Simulation summary

ZrCo$_4$Ge$_2$ (P4$_2$/mnm, No. 136); r²SCAN; J$_s$ 0.79 T; spin polarization of the density of states at the Fermi level -26 %
BaRhZnIn$_2$ (P4/mmm, No. 123); r²SCAN; J$_s$ 0.029 T; spin polarization of the density of states at the Fermi level -10 %
CsCeCr$_2$O$_8$ (C2/m, No. 12); r²SCAN+U; J$_s$ 0.048 T
Ni$_2$Te$_2$BrCl (Pmm2, No. 25); r²SCAN+rVV10; J$_s$ 0.009 T; spin polarization of the density of states at the Fermi level 3 %
NaAg2MnBr6 (R3); r²SCAN+U+rVV10; J$_s$ 0.20 T; spin polarization of the density of states at the Fermi level 10 %
La$_4$SiSb$_2$ (I$\bar{4}$2d, No. 122); r²SCAN+rVV10; J$_s$ 0.060 T; spin polarization of the density of states at the Fermi level 3 %
rock-salt europium selenide; r²SCAN+rVV10; J$_s$ 1.45 T; spin polarization of the density of states at the Fermi level 93 %; vs experimental value: saturation magnetisation 1.32 T
Y$_3$Ga$_2$Al (Pnma, No. 62); r²SCAN; J$_s$ 0.043 T; spin polarization of the density of states at the Fermi level 25 %
CaMnCoGe$_2$ (I$\bar{4}$m2, No. 119); r²SCAN; J$_s$ 0.31 T; spin polarization of the density of states at the Fermi level 8 %
In$_6$SbO$_{12}$ (R$\bar{3}$, No. 148); r²SCAN; J$_s$ 0.050 T; spin polarization of the density of states at the Fermi level -96 %
Mn$_2$FePt$_8$ (C2/m, No. 12); r²SCAN; J$_s$ 0.32 T; spin polarization of the density of states at the Fermi level -23 %
YNi$_{11}$Si (C2/m, No. 12); r²SCAN; J$_s$ 0.39 T; spin polarization of the density of states at the Fermi level -62 %
Mn$_7$B$_3$ (P6$_3$mc, No. 186); r²SCAN; J$_s$ 0.81 T; spin polarization of the density of states at the Fermi level -17 %
Rb$_2$VBr$_6$ (Immm, No. 71); r²SCAN+U+rVV10; J$_s$ 0.042 T
Np$_2$N$_3$ (Ia$\bar{3}$, No. 206); r²SCAN; J$_s$ 0.76 T; spin polarization of the density of states at the Fermi level 100 %
Ni3Cu (I4/mmm); r²SCAN; J$_s$ 0.48 T; spin polarization of the density of states at the Fermi level -69 %